Formula, Symmetry, Case, Theory, Remark, Result
InZnZr2, P4/mmm, -, DFT-PBEsol, -, ΘD (elastic) 302.1 K
Pt3S4Te2, C2/m, "neutral tellurium-site vacancy (V_Te), relative to the pure elements, supercell of 27 atoms", optB88-vdW, -, formation energy E_f 1.8 eV
ZrNiCuAl, F-43m, "Fe substituting for Cu, 1 in 8", PET-OMat-S (machine-learned potential), -, substitution energy 0.3 eV
B3N2P, C222, "sulfur replacing nitrogen (S_N) (site 3 of 3), substituted fraction x = 1/8", PBEsol+D3, doubtful: it includes the strain energy of another functional's geometry, substitution energy 3.9 eV
Sr2NH, R-3m, "neutral Cu interstitial, 28-atom cell, from the pure elements", DFT-HSE06, -, formation energy E_f 2.8 eV
Pt2PdNi5, R3m, -, MACE-MPA-0 (machine-learned potential), -, formation energy 0.0 eV atom⁻¹
Nb5C4N, R-3m, "neutral N-on-C antisite (site 2 of 2), 40-atom cell, from the pure elements", PET-OMat-S (machine-learned potential), -, formation energy E_f -1.1 eV
chalcopyrite silver aluminium telluride, -, "phosphorus replacing aluminum (P_Al), substituted fraction x = 1/8", DFT-r2SCAN, -, substitution energy 3.0 eV
InZr3Hf3, P6_3/m, "neutral boron at an interstitial site (B_i), relative to the pure elements, supercell of 28 atoms", DFT-HSE06, doubtful: it includes the strain energy of another functional's geometry, formation energy E_f -1.0 eV
elpasolite AlLiK2H6, -, "neutral hydrogen-site vacancy (V_H), relative to the pure elements, supercell of 40 atoms", rSCAN, doubtful: it includes the strain energy of another functional's geometry, formation energy E_f 1.5 eV
(101) Al4Ru5Cr surface, P4/mmm, slab thickness = 11.6 Å, DFT-r2SCAN, doubtful, surface energy 2.8 J/m2
Mn6GeGa, Amm2, -, PBEsol+DMFT, -, maximum dynamically screened moment of a d shell in the paramagnetic state 1.952 Bohr magnetons; maximum short-time (τ = 0) d-shell moment 2.623 Bohr magnetons
HfV6Ge6, P6/mmm, "(10-11) surface, 7.8 Å film", r2SCAN+SOC, doubtful: it includes the strain energy of another functional's geometry, surface energy 2.0 J/m2
Ru3Ir2Ni, P3m1, "(11-20) surface, 6.7 Å film", DFT-HSE06, -, work function Φ 4.6 eV
Ti2WNbO8, Cmm2, "neutral titanium-site vacancy (V_Ti) (site 2 of 2), cell size N_atoms = 24", DFT-r2SCAN, -, density of states N(E) averaged over approximately EF ± 0.4 eV 0.373 states/eV per atom
MnCsF4, P4/n, "cadmium replacing manganese (Cd_Mn), substituted fraction x = 1/4", DFT (LDA), -, calculated maximum gap around the Fermi energy 0.930 eV; calculated HOMO-LUMO gap 0.930 eV
Pt10AlTiP2, I4/mmm, -, MACE-MPA-0 (machine-learned potential), -, polycrystalline transverse sound velocity 2.007 km/s; ΘD (elastic) 271.3 K
AlPdSrBa, R3m, "nickel replacing aluminum (Ni_Al), substituted fraction x = 1/7", DFT-PBEsol, -, density of states N(E) averaged over approximately EF ± 0.4 eV 0.873 states/eV per atom
BiZn2ScO6, R3, "gold replacing zinc (Au_Zn) (site 2 of 2), substituted fraction x = 1/8", DFT-PBEsol, -, substitution energy 4.7 eV
NbMo3Fe8, P3m1, "Ni substituting for Fe (site 4 of 4), 1 in 24", DFT-PBEsol, doubtful, substitution energy 0.2 eV
Bi4Pt3La3, I-43d, -, DFT-PBEsol, -, a 10.11 Å
TiVRhGa, F-43m, "Ru substituting for Rh, 1 in 8", PBEsol+DMFT, -, maximum dynamically screened moment of a d shell in the paramagnetic state 2.605 Bohr magnetons; maximum short-time (τ = 0) d-shell moment 2.947 Bohr magnetons
ilmenite-type zinc metastannate, -, "manganese replacing tin (Mn_Sn), substituted fraction x = 1/8", DFT-PBEsol, -, substitution energy 0.0 eV
ZrIrAs, P31m, -, PBEsol+SOC, -, density of states N(E) averaged over approximately EF ± 0.4 eV 0.604 states/eV per atom
ReSTe, F-43m, "rhodium replacing rhenium (Rh_Re), substituted fraction x = 1/16", DFT-HSE06, -, calculated maximum gap around the Fermi energy 0.410 eV; calculated HOMO-LUMO gap 0.410 eV
BaZn2AsSb, P4/nmm, "(100) surface, 7.3 Å film", DFT-r2SCAN, -, avg. NN distance rNN 2.775 Å; distance between the top and bottom atomic planes of the slab 4.979 Å; min. internuclear distance 2.589 Å
AlCr3Hf2, R-3m, -, DFT-r2SCAN, -, a 4.922 Å; unit-cell parameter c 13.00 Å
Zn2AgY5, Fmmm, "neutral yttrium-site vacancy (V_Y) (15-fold site), relative to the pure elements, supercell of 32 atoms", PET-OMat-S (machine-learned potential), -, formation energy E_f 1.8 eV
La8AuZn2, P-1, "neutral Zn vacancy, 33-atom cell", DFT-r2SCAN, -, average outward relaxation of the first-neighbor shell around the defect -0.058 Å; maximum atomic displacement in the host lattice 0.901 Å
InSnAuSe3, Cmcm, "lead replacing tin (Pb_Sn), substituted fraction x = 1/6", HISS+SOC, -, calculated maximum gap around the Fermi energy 1.072 eV; calculated HOMO-LUMO gap 1.072 eV
Ge2SbS3, P-1, "neutral sulfur-site vacancy (V_S) (next to 1 Ge and 2 Sb), relative to the pure elements, supercell of 36 atoms", DFT (LDA), doubtful: it includes the strain energy of another functional's geometry, formation energy E_f 1.6 eV
(001) TiNi surface, Pnma, slab thickness = 10.1 Å, DFT (LDA), -, density of states N(E) averaged over approximately EF ± 0.2 eV 1.158 states/eV per atom